First-principles data

1. WMo (P21/m), (001) surface, 15.4 Å film: PBEsol E<sub>surf</sub> 3.71 J/m2
2. Hf<sub>6</sub>NiSb<sub>2</sub> (P31m), indium on the antimony site (In<sub>Sb</sub>), 1 in 6: PBE electronic density of states near the Fermi level (within about 0.4 eV) 0.721 states/eV per atom
3. ThOSe (P4/nmm), neutral oxygen-site vacancy (V<sub>O</sub>), 24-atom cell: PBE0 theoretical energy separation between the highest filled and lowest empty states 1.697 eV
4. wurtzite ZnS (10-10) surface (P6<sub>3</sub>mc), 6.7 Å film: HSE06@PBE theoretical smallest valence-to-conduction band gap at the same k-point 3.466 eV; vs experimental value: bulk ZnS (2H, P63mc): band gap = 3.91 eV (2 K, gap at Gamma)
5. HfSSe (P3m1), 2D slab, 2 layers: PBE+D3(BJ) CBM depth below vacuum 5.04 eV
6. rock-salt ZnO (Fm-3m), (110) surface, 10.7 Å film: PBE E<sub>surf</sub> 1.38 J/m2
7. PdCuSiGe<sub>3</sub> (R3m): r2SCAN+rVV10 theoretical energy gap 0.00 eV
8. hexagonal WSi2 (P6222), (11-20) surface, 3.1 Å film: PET-MAD-S 1.6 (machine-learned potential) E<sub>surf</sub> 2.21 J/m2
9. ZrRuP (010) surface (Pnma), 7.7 Å film: r2SCAN (remark: doubtful: it includes the strain energy of another functional's geometry) E<sub>surf</sub> 2.43 J/m2
10. Ga<sub>2</sub>SeS (P-6m2), chlorine on the sulfur site (Cl<sub>S</sub>), 1 in 8: r2SCAN+D3(BJ) (remark: doubtful: the moment doesn't fit the electron count, so bands are partly filled on this k-mesh) net spin magnetisation per cell 0.778 Bohr magnetons, largest local magnetic moment (spin contribution) 0.061 Bohr magnetons
11. GaAlO<sub>3</sub> (Cm): SevenNet-0 (machine-learned potential) enthalpy of formation -2.46 eV per atom
12. chalcopyrite CuGaSe<sub>2</sub> (110) surface (I-42d), 8.0 Å film: LDA (remark: doubtful: it includes the strain energy of another functional's geometry) E<sub>surf</sub> 0.55 J/m2
13. ZrNbC<sub>2</sub> (R-3m), scandium on the zirconium site (Sc<sub>Zr</sub>), 14.3% Sc: PBE electronic density of states near the Fermi level (within about 0.4 eV) 0.303 states/eV per atom
14. tetragonal SiS2 (I-42d), (110) surface, 12.0 Å film: r2SCAN CBM depth below vacuum 4.27 eV
15. Pt<sub>3</sub>Se<sub>4</sub>Te<sub>2</sub> (010) surface (C2/m), 5.8 Å film: PBEsol work function 5.26 eV
16. cubic BaZrO3 (Pm-3m): HSE06@PBE theoretical energy gap 4.98 eV; vs experimental value: band gap = 5.3 eV (cubic perovskite)
17. Ta<sub>3</sub>B<sub>2</sub> (P4/mbm): LDA electronic density of states near the Fermi level (within about 0.4 eV) 0.290 states/eV per atom
18. NaTl (Pm-3m): PBE electronic density of states near the Fermi level (within about 0.2 eV) 0.536 states/eV per atom, average v<sub>F</sub> 9.779 10⁵ m/s
19. Ti<sub>3</sub>CrN<sub>4</sub> (P4/mmm), carbon on the nitrogen site (C<sub>N</sub>) (next to 6 Ti), 1 in 16: PBEsol electronic density of states near the Fermi level (within about 0.4 eV) 0.434 states/eV per atom, near-E<sub>F</sub> spin polarization 11.09 %, net spin magnetisation per cell 8.765 Bohr magnetons, largest local magnetic moment (spin contribution) 1.913 Bohr magnetons
20. Si2SbAs3O14 (P3): PBEsol volume per atom 13.6 Å3/atom
21. TiNbO<sub>4</sub> (Pmma), neutral titanium-site vacancy (V<sub>Ti</sub>), 24-atom cell, from the pure elements: PET-OMat-S (machine-learned potential) formation energy E<sub>f</sub> 3.81 eV
22. WMoSi4 (C2/m), (100) surface, 11.7 Å film: PBE (remark: doubtful: it includes the strain energy of another functional's geometry) E<sub>surf</sub> 2.50 J/m2
23. GaN, film with its surfaces parallel to the (10-10) planes, about 11 Å thick, with Al for the outermost Ga: PBE CBM depth below vacuum 3.82 eV
24. W2Se3S (Cm), sheet, 2 layers: LDA effective mass of electrons 0.43 m_0